Simulation summary

Crystal; Symmetry; Case; Theory; Remark; Result
gaseous CuF(NH2)⁻; -; anion of: amidofluorocopper; ωB97M-V//ωB97X-D3(BJ); -; ground-state multiplicity 1
amorphous In-Zn mixed oxide with a molar In-to-Zn ratio of 2:1; -; "Zn atom (neighbours O at 1.89, 1.97, 1.99 and 2.12 Å; nearest metal In at 3.10 Å), sample 2, generated by quenching, no defect introduced"; LAK ΔSCF on r2SCAN geometries; "not checked against measurements; a learned potential made the glass"; Zn 2p binding energy relative to the average for zinc in the defect-free film -0.26 eV
ordered Hf0.5Zr0.5O2; Pc, No. 7; copper on the hafnium site, total magnetic moment 3 μB for q = 0 and 2 μB for q = -1; DD-r2SCAN; "the same atoms are lower as another defect; the spin is unsure; the host also self-traps holes; from an extrapolated curve; such barriers missed their lab check, and real ones can be far lower"; classical hole trapping barrier from configuration-coordinate potential energy curves, defect charge -1 before capture 0.02 eV
reaction Ru(tmm)(CO)3* → Ru(tmm)(CO)2* + CO* on Ru/Si-terminated CsCl-type RuSi(110); -; tmm: trimethylenemethane; harmonic transition-state theory on rev-vdW-DF2; "this method missed its lab check on barriers; the saddle is mainly another motion than the bond's breaking"; "200 °C forward rate constant, log10(k/s⁻¹) 3.3; 300 °C forward rate constant, log10(k/s⁻¹) 4.7; 400 °C forward rate constant, log10(k/s⁻¹) 5.7; base-10 logarithm of the per-site reverse rate constant in s⁻¹ at 300 °C and unit coverages -14.9; log10 of the fraction of gas-phase collisions with the surface that lead to reaction at 300 °C -8.1"
reaction MoO(PhEt)* → MoO* + PhEt* on Mo(110); -; PhEt: ethylbenzene; r2SCAN+rVV10//rev-vdW-DF2; "the same calculation in rev-vdW-DF2 missed its lab check; the saddle has no imaginary mode on a rigid slab"; activation energy from the adsorbed reactant 0.71 eV
interstitial O at an asymmetric Σ75 (3 -4 0)/(2 -11 10) GB in fcc Rh, 52.2°; -; ML-potential energy ranking 148 of 164 (1 = lowest energy), solute loading 0.92 atoms per nm²; r2SCAN + Landauer transport; this method missed its lab check on pure metals' clean boundaries; "increase in resistance-area product over the clean boundary 0.038 fΩ m²; area-specific resistance 0.452 fΩ m²; R̄ (incident from (3 -4 0) grain) 51.5 %; R̄ (incident from (2 -11 10) grain) 51.0 %; Landauer G/A 1.135 ×10¹⁵ S/m²"
metal-insulator-metal stack of monoclinic (010) HfO2 with (001) TiN electrodes and an additional oxygen dose of 3.7 × 10¹⁴ atoms/cm²; -; "Ti atom (bonded to 1 H at 1.92 Å and 5 N at 1.99 to 2.16 Å; bonded to the added H; 2.1 Å into the electrode from the electrode's outer plane) at interstitial H (2.7 Å into the electrode from the electrode's outer plane) in a stack"; r2SCAN; one small model of the interface; Bader atomic charge QB(Ti) in the electronic ground state 1.81 e
Si2H6 adsorbate on a distorted, bare cubic TaN(100) slab; -; molecular adsorbate, areal density 0.65 nm⁻²; rev-vdW-DF2; "the same calculation in r2SCAN+rVV10 missed its lab check; distant slab atoms move, so it may depend on the cell's size; the thin slab distorts; the surface is metastable, as it has a lower form; at best metastable, as a reacted form is lower in r2SCAN+rVV10"; adsorption energy (negative if bound) -1.29 eV
Al2SiO5 on GaN(0001); -; mean line of the regular N atoms inside the GaN in a stack; r2SCAN ΔSCF on HSE06 geometries; one small model of the interface; N 1s core-level energy below the GaN valence band maximum, with one-point calibration to experiment 395.72 eV
germanium; Fd-3m, No. 227; at a constant hydrostatic pressure of 4 GPa; r2SCAN; -; cell length a 5.587 Å
F⁻-promoted Si–O bond hydrolysis of the SiO2 cluster model Si(OSiH3)2(OH)-OSiH3 in water; -; explicit solvation by 3 further H2O, 1 mol dm⁻³ etchant, by an associative mechanism; PBE0-D3(BJ)/SMD//B3LYP-D4; this method missed its lab check; "G(reactant complex) − G(separated reactants) at 25 °C 19.3 kJ mol⁻¹; G_rel of the 1st TS (forming Si–O bond, 25 °C, zero at separated reactants) 61.4 kJ mol⁻¹; G(first intermediate, adduct) − G(separated reactants) at 25 °C 55.6 kJ mol⁻¹; Gibbs free energy change from the isolated reactants to the second transition state (involving 2 H transfers) at 25 °C 66.1 kJ mol⁻¹; G_rel of intermediate 2 (adduct, 25 °C, reference: reactants at infinite separation) 59.0 kJ mol⁻¹; free energy of adduct intermediate IM3 with respect to the isolated reactants at 25 °C 66.8 kJ mol⁻¹"
t-HfO2:Mn (P42/nmc) with 6.25% Mn on the cation sublattice and 3.12% charge-compensating V_O on the O sublattice; -; cell and ions relaxed to zero stress, single Hf30Mn2O62 SQS cell; r2SCAN; "not checked against measurements; the tetragonal cell is distorted, and is tetragonal only on average"; average high-frequency dielectric constant ε∞ 4.68
CH3C(C)CH3* → CH3C(C)CH2* + H* on Ru(10-15); -; -; optB88-vdW//rev-vdW-DF2; the same calculation in rev-vdW-DF2 missed its lab check; activation energy from the adsorbed reactant 0.07 eV
TiO2 (anatase); -; I41/amd film in (001) orientation, strained -2% along both in-plane directions; r2SCAN+rVV10; not checked against measurements; "oxygen character of the valence-band-edge states 0.98; normalized projection of the CBM onto Ti atoms 0.98"
rutile TiO2 supercell (8 formula units) with 1 Y substituting for Ti and 1 Cl for O; -; clamped single-domain crystal at 0 K, lowest-energy atomic arrangement found, optimized at zero stress, space group Cm, referred to ideal rutile axes a ≤ b; PBEsol; "the same calculation in r2SCAN+rVV10 missed its lab check; the cell is polar, so this may be a frozen ferroelectric's response; undoped rutile TiO2 comes out much too soft"; "εr along a between E = −1 and +1 MV/cm 98.3; ΔPa at E = 1 MV/cm (stiffer polarity) 8.22 μC/cm²; energy storage density at 1 MV/cm along the a axis, in the stiffer sense 3.68 J/cm³; electric-field-induced polarisation at 1 MV/cm along the softer of the ±a directions 9.01 μC/cm²; energy stored per unit volume at 1 MV/cm along a, in the more easily polarised sense 3.59 J/cm³"
two-HF pathway for Si–N cleavage of the silicon nitride model cluster SiF3-N(SiH3)2 in water; -; 3 additional explicit water molecules, 1 M preassociated etchant, associative pathway; ωB97M-V/C-PCM//B3LYP-D4; this method missed its lab check; "G(reactant complex) − G(separated reactants) at 25 °C 36.5 kJ mol⁻¹; Gibbs activation energy ΔG‡ of TS1 measured from the separate reactants (2 H transfers with formation of the Si-F bond, 25 °C) 51.4 kJ mol⁻¹; G(first intermediate, adduct) − G(separated reactants) at 25 °C 28.2 kJ mol⁻¹; ΔG of TS2 vs. separated reactants (H transfer, 25 °C) 34.8 kJ mol⁻¹; G_rel of intermediate 2 (adduct, 25 °C, reference: reactants at infinite separation) 15.3 kJ mol⁻¹; Gibbs free energy of TS3 (Si-O bond formation) relative to the separated reactants at 25 °C 20.7 kJ mol⁻¹"
wurtzite AlN with Ga on 8.33% of the cation sites; -; stress-free, one quasi-random Al44Ga4N48 cell, single domain; r2SCAN; not checked against measurements; "e33 1.37 C m⁻²; e31 -0.56 C m⁻²; e15 -0.31 C m⁻²; effective piezoelectric stress coefficient e31,f of a clamped film -0.93 C m⁻²"
α-cristobalite SiO2(101) with 4.9 single silanols per nm²; -; "band of the Si-O stretch of OH bonded to Si (mixed with the bend of OH bonded to Si; motion of the slab's own bonds; 3 modes per cell) at the reacting site before the step O-H* + Mo(NtBu)2(NMe2)2 → O-Mo(NtBu)2(NMe2)* + HNMe2, 1.6 nm² cell"; PBEsol; not checked against measurements; surface-normal component of the infrared intensity per cell 200 km/mol
indium gallium zinc oxide; R3m, No. 160; aluminum on the gallium site, ordered supercell, charge state 0, 1E+20 defects/cc, isotropic average; HSE06 (partly with r2SCAN force constants) + T-matrix and Boltzmann transport; "the same calculation in r2SCAN missed its lab check; the real, disordered material conducts heat much less well"; "κ_lat at 300 K with the defects modeled as pure mass disorder 24.8 W/(m·K); lattice thermal conductivity at 300 K with defect scattering from force-constant changes only 25.2 W/(m·K)"
titanium monosilicide; Pnma, No. 62; platinum on the titanium site; RPBE + defect scattering theory; "not checked against measurements; only the initial slope, as a whole at.% may add far less"; direction-averaged residual resistivity per atomic percent in the dilute limit 192 μΩ cm per at.%
clean (111) surface of copper; -; "bis(ethylcyclopentadienyl)ruthenium adsorbed on a full inhibitor layer of methanethiol (bound by MeSH → CH3S* + ½ H2; 6.1 per nm²), surface cell area 1.48 nm²"; transition-state theory on r2SCAN+rVV10; "not checked against measurements; with estimated vibrations"; "activation energy of non-dissociative desorption at 250 °C (Arrhenius) 0.64 eV; log10 of the prefactor of molecular desorption in s⁻¹ at 250 °C 18.2; log10(k_des/s⁻¹) for molecular desorption at 150 °C 10.6; log10(k_des/s⁻¹) for molecular desorption at 250 °C 12.1; log10(k_des/s⁻¹) for molecular desorption at 350 °C 13.0"
the gas-phase ion-pair formation e⁻ + CrCl → Cr⁺ + Cl⁻ + e⁻; -; -; ωB97M-V//ωB97X-D3(BJ); not checked against measurements; 0 K thermochemical limit for the reaction 7.10 eV
cubic gallium antimonide; -; tungsten at an interstitial site; HSE06; "an unsure finite-size correction; a lower state may be missing; spin-orbit coupling matters here, and is left out; less sure for a partly filled d or f shell; a charge may not be stable; this method missed its lab check"; "E(2+/+) - E_VBM 0.10 eV; E_CBM - E(2+/+) 0.78 eV"
the reaction Mo(NH2)Cl3* → MoCl3* + NH2* on Mo/N-terminated β-Mo2N(001); -; -; rev-vdW-DF2; this method missed its lab check; activation energy from the adsorbed reactant 1.10 eV
neutral Nb atom interacting with a neutral Hf atom in vacuum; -; most stable electronic state found, E = 0 for the dissociated atoms; scalar-relativistic Hartree-Fock; "not checked against measurements; lacks spin-orbit coupling, which matters here"; "interaction energy at a separation of 1.1 Å 136.7 eV; interaction energy at a separation of 1.2 Å 86.65 eV; interaction energy at a separation of 1.3 Å 55.03 eV; interaction energy at a separation of 1.4 Å 34.92 eV; interaction energy at a separation of 1.5 Å 22.10 eV; interaction energy at a separation of 1.6 Å 13.59 eV"
amorphous In-Ga-Zn oxide (In:Ga:Zn = 2:1:2); -; "In atom (neighbours O at 2.04, 2.21, 2.23, 2.30 and 2.35 Å; H at 1.93 Å; nearest metal Ga at 3.00 Å; 1.93 Å from the defect) at an O vacancy holding one H (charge 0; as H on metal; the missing O was bonded to 3 In and 1 Ga; nearest metals Ga at 1.8 Å, In at 2.4 Å, In at 2.5 Å, In at 2.6 Å and Ga at 3.4 Å)"; LAK on r2SCAN geometries; "not checked against measurements; a learned potential made the glass; it may ionize in a larger cell; the isotropic part lacks core polarization; this form is never the stable one in HSE06"; "¹¹⁵In isotropic hyperfine coupling constant 90.0 MHz; ¹¹⁵In hyperfine interaction along the principal axis of weakest coupling 82.0 MHz; intermediate-magnitude principal value of the ¹¹⁵In hyperfine tensor 83.0 MHz; largest-magnitude principal value of the ¹¹⁵In hyperfine tensor 105 MHz"
gas-phase reaction Ta(vinyl)Cl4 → TaCl4 + vinyl; -; -; CCSD(T)//PBE0-D3(BJ); not checked against measurements; bond strength as the dissociation enthalpy at T = 298 K 262.4 kJ mol⁻¹
GeH2(SiH3)-H + H2O (aqueous Ge-H cleavage, SiGe cluster model); -; direct mechanism in pure water, no adduct, 3 extra explicit H2O; ωB97M-V/SMD//B3LYP-D4; "this method missed its lab check; ωB97M-V's barriers for Ge and SiGe are far above those from measured etch rates"; "Gibbs free energy barrier at 25 °C (largest rise from the reactants or any preceding minimum) 188.9 kJ mol⁻¹; log10 of the Eyring rate constant per bond (s⁻¹) in pure water at 25 °C -20.3"
Al(CH3CH(CH2)CH3)2(EtCp) adsorbed on Al/Ni-terminated NiAl(110); -; -; rev-vdW-DF2; some starts fell apart, so it may be short-lived; "ΔE_ZPE upon adsorption -0.06 eV; q_ads (Bader) -0.13 e; work function change upon adsorption at one adsorbate per 1.64 nm² -0.43 eV; highest adsorbate normal-mode frequency (harmonic approximation) 3125 1/cm"
an extra Mg atom in amorphous Ti42C17N41; -; relaxed from the largest voids, mean over sites; PBEsol on r2SCAN geometries; "the same calculation in r2SCAN missed its lab check; a learned potential made the glass; single hops understate the barrier to diffusion"; "Em of the easiest single hop 0.84 eV; E_sol at the saddle point of the easiest hop, referenced to bulk Mg -0.18 eV"
slab model of the monoclinic ZrO2 (010) surface (P21/c, free-standing, 6 cation layers); -; -1.5% equibiaxial strain, adsorbate-free; one-shot HSE06 on r2SCAN+rVV10 orbitals and geometries; "this method missed its lab check; the k-mesh can miss a band edge"; ionisation potential from the bulk valence band maximum averaged over the two faces 8.99 eV
palladium silicide; P-62m, No. 189; random distribution of interstitial oxygen, 3.2 defects per 100 lattice sites; PBEsol; "many defects may have changed form on relaxing; a cell changed shape, which a film might not allow"; "d_min(O–O) 3.18 Å; smallest separation between any oxygen atom and its nearest silicon neighbour 1.70 Å; smallest separation between any oxygen atom and its nearest palladium neighbour 2.22 Å; d_min(Si–Si) 2.91 Å; smallest separation between any silicon atom and its nearest palladium neighbour 2.31 Å; d_min(Pd–Pd) 2.64 Å"